Computed values

p(2×2)-reconstructed Ge(100) slab (initially adsorbate-free, tilted dimers) with Br added at a surface density of 12.5 nm⁻², recoil ejection of GeBr2 from the surface, kick along the outward normal to the group GeBr2 as a whole, which has 2 Ge-Ge bonds to the surface and whose Ge lies 1.57 Å below the highest atom, 1.28 nm² cell at 0 K, one trajectory after a recoil of 3.29 eV by r2SCAN molecular dynamics → kinetic energy of the GeBr2 along the normal (at 33.32 fs) 2.67 eV, kinetic energy of the GeBr2 along the normal (at 68.79 fs) 1.78 eV, kinetic energy of the GeBr2 along the normal (at 116.79 fs) 0.99 eV, kinetic energy of the GeBr2 along the normal (at 176.79 fs) 0.71 eV, kinetic energy of the GeBr2 along the normal (at 248.79 fs) 0.55 eV, kinetic energy of the GeBr2 along the normal (at 326.79 fs) 0.46 eV
(Y, V)-codoped t-Hf0.5Zr0.5O2 (P42/nmc) with dopants on 9.38% and 9.38% of cation sites, respectively, stress-free, one quasi-random Hf13Zr13Y3V3O64 cell by DFT (LDA) (remark: the same calculation in r2SCAN+rVV10 missed its lab check) → mean static permittivity (at fixed strain) 37.6, lowest principal static permittivity (at fixed strain) 25.2, middle principal static permittivity (at fixed strain) 37.5, highest principal static permittivity (at fixed strain) 50.2
reaction Al(dmap)(CH3)2* → Al(CH3)2* + dmap* on Al/Ni-terminated NiAl(110) precovered with 2.4 dmap per nm², 1.64 nm² cell, dmap: 1-dimethylamino-2-propoxide by optB88-vdW//rev-vdW-DF2 (remark: the same calculation in rev-vdW-DF2 missed its lab check on clean surfaces' barriers; the layer has a lower arrangement that the search missed; the layer rearranges into a higher form than its reference, and a lower one may exist; it binds differently on the clean surface) → energy of the transition state less that on the clean surface, both relative to the gas 1.25 eV
NH-decorated O vacancy near the interface of monoclinic HfO2(001) on an amorphous SiO2 layer, 0.7 Å into the monoclinic HfO2 from interface 1 by TASK (remark: one site in one model; the same calculation in HSE06 missed its lab check) → transition level above valence band of monoclinic HfO2 (+2/0) 1.49 eV
clean AlN(10-10) slab, intact adsorbed W(CO)6, coverage 1.08 per nm² by r2SCAN on r2SCAN+rVV10 geometries (remark: at best metastable, as a reacted form is lower; a bond of the surface opens) → shift of the vacuum level by the adsorbate (relative to the adsorbate-free surface) 1.20 eV
gaseous TeH(SMe), name: hydrido(methanethiolato)tellurium by G0W0@ωB97X-D3(BJ)//ωB97X-D3(BJ) (remark: not checked against measurements) → binding energy of occupied level 2 (counted from the highest, with levels of like energy grouped) 9.3 eV, binding energy of occupied level 3 (counted from the highest, with levels of like energy grouped) 10.9 eV, binding energy of occupied level 4 (counted from the highest, with levels of like energy grouped) 12.4 eV, binding energy of occupied level 5 (counted from the highest, with levels of like energy grouped) 13.3 eV, binding energy of occupied level 6 (counted from the highest, with levels of like energy grouped) 15.2 eV, binding energy of occupied level 7 (counted from the highest, with levels of like energy grouped) 18.8 eV
additional platinum atom in the amorphous Ni55W45 matrix, relaxed from the largest voids, mean over sites by RPBE on r2SCAN geometries (remark: the same calculation in r2SCAN missed its lab check; a learned potential made the glass; other atoms move most in some hops; single hops understate the barrier to diffusion) → barrier of the easiest single hop 2.03 eV
tantalum carbide (TaC) in Fm-3m, Pd_i migration by RPBE on r2SCAN geometries (remark: not checked against measurements) → migration barrier (in all three dimensions) 2.27 eV, solution energy at the highest saddle (against bulk Pd) 10.56 eV, energy of the true interstitial above the lowest form, where it takes a host atom's site 0.38 eV, migration barrier as a true interstitial, never resting on a host atom's site 1.88 eV
aqueous [Hf(C7H4O3)(H2O)6]²⁺, square antiprismatic, singlet, ligand bound by 1 carboxyl O and 1 phenolic O; ligand, in any protonation state: salicylate by B3LYP-D4/C-PCM with no outer waters → highest harmonic wavenumber 3813 cm-1
3C-silicon carbide, O on the C site (O_C), charge +2 by r2SCAN + T-matrix (remark: not checked against measurements; the defect's scattering is probably a little low; a charged defect's resonance can depend on the cell's size) → lowest resonant phonon-scattering frequency (sharp or broad, from the scattering phase shifts) 6.2 THz
elementary step CH3OH* → CH3O* + H* on O-covered Ru(10-15) with 8.9 preadsorbed O atoms per nm², 1.35 nm² cell by rev-vdW-DF2 (remark: this method missed its lab check on clean surfaces' barriers; the layer rearranges into a higher form than its reference, and a lower one may exist; the search may have missed a lower arrangement of the layer) → activation barrier from the adsorbed reactant 1.40 eV, reverse activation barrier from the separately adsorbed products 1.09 eV, energy of the transition state less that on the clean surface, both relative to the gas 0.91 eV
insertion reaction CoCl2 + SiF2 → Co(SiClF2)Cl in the gas phase by CCSD(T)//ωB97X-D3(BJ) (remark: the same calculation in ωB97M-V missed its lab check on transition metals' reaction enthalpies; a ground state's spin is unsure) → reaction enthalpy at 298 K -87.3 kJ/mol
interstitial C near the SiO2/4H-SiC interfaces on both polar faces (model 3), 4.8 Å into the amorphous SiO2 from interface 1, the Si face, (0001), of 4H-SiC against SiO2, bonded to 1 O + 1 Si at charge +2, bonded to 1 O + 2 Si at charge -2, Fermi level at the VBM of 4H-SiC, against graphite by DFT-r2SCAN (remark: one site in one model; includes a wider rearrangement of the stack; the defect moves or rebonds away from this site; not checked against measurements) → formation energy (charge 0) 4.12 eV
substitutional silicon defect (Si_C) near the Al2O3-on-SiC interface (4H polytype, (0001) plane), 0.5 Å into the 4H-SiC from interface 2, the C face, (000-1), of 4H-SiC against Al2O3, at a site bonded to 1 O + 3 Si, Fermi level at the VBM of 4H-SiC, against Si and graphite by HISS (remark: one site in one model; involves a charge that breaks a bond of the interface's own; not checked against measurements) → formation energy (charge -2) 4.79 eV
TiC in Fm-3m, Pd on Ti's site by DFT-r2SCAN (remark: not checked against measurements) → solution energy (against bulk Pd and bulk Ti) 5.17 eV
clean Si0.5Ge0.5(100)-p(2×2) with buckled dimers, C atom (in C9H17HfN2; bonded to H, 2 C and Hf; one of 5 alike) of reacted HfCp(NMe2)3 (split into C9H17HfN2 (on Ge) and C2H6N (on Si)), coverage 0.82 per nm² by PBEsol ΔSCF on r2SCAN+rVV10 geometries (remark: its lab check passed, but had no case like this; one random arrangement of the alloy; other products may be lower) → core-level C 1s binding energy (from the vacuum level of the adsorbate-free surface, calibrated to one measured line) 289.78 eV
H2 on clean GaN(10-10), coverage 1.01 per nm², reacted: split into H (on N) and H (on Ga), 1 H-H bond opened by RPBE-D3//r2SCAN+rVV10 (remark: not checked against measurements; other products may be lower) → reactive adsorption energy from the gas (negative if exothermic) -1.30 eV
indium gallium oxide (amorphous, 1 In per 1 Ga), Ga atom (bonded to 4 O; 3.43 Å from the defect) at an O vacancy holding two H (charge +2; as one H on metal and a hydroxyl; the missing O was bonded to 3 Ga; nearest metals Ga at 1.9 Å, Ga at 2.0 Å, Ga at 2.4 Å, In at 3.3 Å and Ga at 3.3 Å) by HSE06 on r2SCAN geometries (remark: such values missed their lab check; a learned potential made the glass; the sign means little, as η is near 1) → quadrupole coupling C_Q of ⁷¹Ga -22.3 MHz
O*-driven removal of the hfac ligand from Rh(hfac)* as adsorbed CF3C(O)2CHC(CF3)O on rhodium(100), leaving Rh*, hfac: hexafluoroacetylacetonate by optB88-vdW//rev-vdW-DF2 (remark: this method puts whole depositions too far uphill; a bond is so stretched that an adsorbate may be little more than its pieces) → reaction energy (each species adsorbed separately) 0.59 eV
ordered In0.25Al0.75As in P-43m, Pd interstitial defect (Pd_i), an ordered alloy by DD-RSH-CAM (remark: a lower state may be missing; this method missed its lab check on levels) → zero phonon line (electron capture at charge +1) 2.08 eV, relaxation energy (electron capture at charge +1) 0.24 eV, emission peak if radiative (electron capture at charge +1) 1.85 eV, emission width at 300 K (electron capture at charge +1) 0.27 eV
the reactant complex of the gas-phase protolysis GaF3 + CH3SH → Ga(CH3S)F2 + HF, singlet by r2SCAN-D4//ωB97X-D3(BJ) (remark: not checked against measurements) → enthalpy at 298 K relative to the separated reactants -116.1 kJ/mol
polar orthorhombic (Pca21) ZrO2 with Zn on 3.12% of the cation sites and compensating vacancies on 1.56% of the O sites, (111) film at -2% biaxial strain, one quasi-random Zr31ZnO63 cell, uniform polarization reversal with oxygen crossing the cation planes, through Pbcm by DFT-PBEsol (remark: the same calculation in r2SCAN+rVV10 missed its lab check; real films switch at far lower fields) → intrinsic coercive field from the path's steepest slope (forward) 13.4 MV/cm, intrinsic coercive field from the path's steepest slope (backward) 13.8 MV/cm
O at an interstitial site in low-density amorphous InGaZnO4, ρ = 5.53 g cm⁻³, at a site where it rests at charge 0 as a peroxide ion, with O bonded to Ga at 1.87 Å, Zn at 1.95 Å, and O bonded to Zn at 1.96 Å, Zn at 2.19 Å by DFT-HSE06 (remark: a learned potential made the glass; not checked against measurements, and a related check on crystals missed; a single hole may be bound too weakly; one site in one model) → transition level below conduction band (-1/-2) 1.61 eV, transition level above valence band (-1/-2) 1.00 eV
indium zinc oxide (amorphous, 5 In per 1 Zn), In atom (with a share of the trapped electrons; neighbours O at 2.14, 2.18, 2.26 and 2.28 Å; nearest metal In at 2.90 Å; 1.95 Å from the defect) at an O vacancy (charge 0; the missing O was bonded to 4 In; nearest metals In at 1.9 Å, In at 1.9 Å, In at 2.3 Å, In at 2.4 Å and In at 3.8 Å) by HSE06 on r2SCAN geometries (remark: such values missed their lab check, which had only other elements; a learned potential made the glass; it may ionize in a larger cell; the sign means little, as η is near 1) → quadrupole coupling C_Q of ¹¹⁵In 185 MHz, field-gradient asymmetry η 0.99